First-principles data

BEEF-vdW predicts that Sc substituting for Au in purple plague (AuAl2) [Fm-3m] (1 in 16) (remark: doubtful: it includes the strain energy of another functional's geometry) has a substitution energy of 2.00 eV.
r2SCAN+SOC predicts that the point defect Au_Si in barium silicide [P6/mmm, No. 191] (1 of 24 replaced) (remark: doubtful: the cells may differ in a second way, such as a distortion that only some of them made, so their differences needn't come from the stated change) has a substitution energy of -1.76 eV.
LDA gives the point defect Ga_Sn in dicalcium stannate [Imma, No. 74] (1 of 4 replaced) (remark: doubtful: it includes the strain energy of another functional's geometry) a substitution energy of 2.22 eV.
MACE-MPA-0 (machine-learned potential) gives the point defect Al_Zn in HgTe2Zn [P6_3mc, No. 186] (1 of 8 replaced) a substitution energy of 0.45 eV.
r2SCAN+SOC predicts that the point defect Lu_Nb in Nb3Se4 [P6_3/m, No. 176] (1 of 12 replaced) (remark: doubtful: it includes the strain energy of another functional's geometry) has a substitution energy of -1.65 eV.
optB88-vdW gives Ag substituting for Pt in Pt2CuIn4 [R-3m] (1 in 8) (remark: doubtful: it includes the strain energy of another functional's geometry) a substitution energy of 1.24 eV.
HSE06 predicts that the point defect Ni_Cu in CuRu3Ta2Ti2 [R3m, No. 160] (1 of 4 replaced) has a substitution energy of -0.65 eV.
PET-OMAD-S+D3(BJ) (machine-learned potential) gives the point defect Mg_Ca in calcium tellurate [P2/c, No. 13] (1 of 8 replaced) a substitution energy of 1.47 eV.
r2SCAN+D3(BJ)-ATM predicts that the point defect Bi_Sb in Ga4GeSb2Se [I-42m, No. 121] (1 of 10 replaced) has a substitution energy of 0.55 eV.
PBEsol predicts that the point defect In_Ru in CoIrRu [I4mm, No. 107] (1 of 9 replaced) has a substitution energy of 0.52 eV.
r2SCAN predicts that the point defect F_N (next to 2 Ta, 3 Ti and 1 Zr) in N4TaTi2Zr [P2/m, No. 10] (1 of 16 replaced) has a substitution energy of -0.33 eV.
mBEEF gives the point defect Ag_Zn (site 1 of 2) in La4Si5Zn3 [P-6m2, No. 187] (1 of 9 replaced) (remark: doubtful: it includes the strain energy of another functional's geometry) a substitution energy of 0.28 eV.
HSE06 predicts that the point defect Sn_Ti in gamma-titanium monoaluminide (1 of 16 replaced) (remark: doubtful: it includes the strain energy of another functional's geometry) has a substitution energy of 0.89 eV.
SevenNet-l3i5+D3(BJ) (machine-learned potential) gives the point defect Br_Cl in As2Cl2Hg3 [P-1, No. 2] (1 of 10 replaced) a substitution energy of 0.10 eV.
LDA+SOC predicts that Br substituting for S in GeS2 [P42/nmc] (1 in 16) (remark: doubtful: it includes the strain energy of another functional's geometry) has a substitution energy of 0.67 eV.
r2SCAN gives Sb substituting for As in Ga4N3As [Pm] (1 in 4) a substitution energy of 2.26 eV.
optB88-vdW predicts that the point defect Ti_Zr in zirconium tritelluride [P2_1/m, No. 11] (1 of 8 replaced) (remark: doubtful: it includes the strain energy of another functional's geometry) has a substitution energy of 0.96 eV.
r2SCAN gives the point defect Ca_Sr (next to 4 Sn and 12 Zn) in Sn3Sr2Zn5 [Cmm2, No. 35] (1 of 6 replaced) a substitution energy of 0.29 eV.
revTPSS predicts that Si substituting for Tl in AuTlS2 [P4/mbm] (1 in 8) (remark: doubtful: it includes the strain energy of another functional's geometry) has a substitution energy of 2.68 eV.
PBEsol predicts that the point defect Ga_Zn in As4In2SnZn [I-42m, No. 121] (1 of 4 replaced) (remark: doubtful) has a substitution energy of 0.23 eV.
r2SCAN+D3(BJ)-ATM gives the point defect Si_As (site 1 of 2) in As3Ga5InP3 [Pmm2, No. 25] (1 of 6 replaced) a substitution energy of 1.70 eV.
r2SCAN-L gives the point defect Al_W in 2H-tungsten(IV) selenide (1 of 8 replaced) (remark: doubtful: it includes the strain energy of another functional's geometry) a substitution energy of 2.33 eV.
HSE06 gives the point defect Pt_Ta in cubic potassium tantalum oxide (1 of 7 replaced) (remark: doubtful: it includes the strain energy of another functional's geometry) a substitution energy of 10.94 eV.
HSE06 gives the point defect Cd_Ag (4-fold site) in Ag3Al4Sr2Zn [C222, No. 21] (1 of 9 replaced) a substitution energy of 0.03 eV.